crystal & case & functional & remark & dopant segregation energy referenced to the film's central layers (negative when segregation is favoured) [eV per Si] \\
\hline
isolated TiO$_2$(101) slab of 6 cation layers cleaved from bulk anatase (I41/amd) & 2×1 cell, bare, doped with 1 Si for Ti per 39 Å² cell, dopants in the second cation layer & PBEsol on r²SCAN+rVV10 geometries & the same calculation in r2SCAN+rVV10 missed its lab check & -0.070 \\